Simulation summary

Within vdW-DF-cx, a neutral Ge-on-Si antisite in Ge3Si [P21/m] (32-atom cell, Ge-rich) (remark: doubtful: it includes the strain energy of another functional's geometry) is found to have a formation energy of 0.19 eV.

Within DFT (LDA), the neutral Cu interstitial in lanthanum gold oxide (LaAuO3) [P21/m] (30-atom cell, from the pure elements) (remark: doubtful: it includes the strain energy of another functional's geometry) is found to have a formation energy of 1.76 eV.

A neutral Si-site vacancy (4-fold site) in tantalum ruthenium nickel silicide (Ta2RuNiSi2) [R3m] (24-atom cell, from the pure elements) was studied in hybrid DFT (HSE06) (remark: doubtful: it includes the strain energy of another functional's geometry), where its formation energy equals 4.92 eV.

A neutral B interstitial in V2Ru [I4/mmm] (27-atom cell, Ru-rich) was studied in r2SCAN+D3(BJ)-ATM, where its formation energy equals 1.83 eV.

Within PET-OMAD-S (machine-learned potential), the neutral C interstitial in Ti-Cu-Al compound TiCuAl6 [Cmmm] (32-atom cell, from the pure elements) is found to have a formation energy of 1.58 eV.

Within MACE-MPA-0 (machine-learned potential), a neutral U-site vacancy in uranium bismuth telluride (UBiTe) [P4/nmm] (24-atom cell, from the pure elements) is found to have a formation energy of 0.85 eV.

A neutral Zn-site vacancy (next to 2 Au, 8 Ni and 2 Zn) in Ni-Au-Zn compound Ni6AuZn5 [P2/m] (24-atom cell, from the pure elements) was studied in DFT (r2SCAN), where its formation energy equals 2.17 eV.

Within r2SCAN+rVV10, a neutral Te-site vacancy (site 3 of 4) in Mo3VSe4Te4 [P1] (24-atom cell, from the pure elements) is found to have a formation energy of 2.51 eV.

Within hybrid DFT (HSE06), a neutral Cd interstitial in Cd4SSe3 [Pm] (32-atom cell, from the pure elements) (remark: doubtful: it includes the strain energy of another functional's geometry) is found to have a formation energy of 2.32 eV.

A neutral Ga-on-As antisite (site 2 of 2) in Ga3Al3P4As2 [Cm] (36-atom cell, from the pure elements) was studied in optB88-vdW (remark: doubtful: it includes the strain energy of another functional's geometry), where its formation energy equals 2.55 eV.

Neutral antisite Mo on the Se sublattice in NbMoSeTe3 [P3m1] (24-atom cell, from the pure elements) was studied in r2SCAN+rVV10 (remark: doubtful), where its formation energy equals 4.71 eV.

A neutral Hf-site vacancy (site 1 of 3) in Hf3VC2As2 [P3m1] (32-atom cell, from the pure elements) was studied in SCAN+rVV10 (remark: doubtful: it includes the strain energy of another functional's geometry), where its formation energy equals 5.29 eV.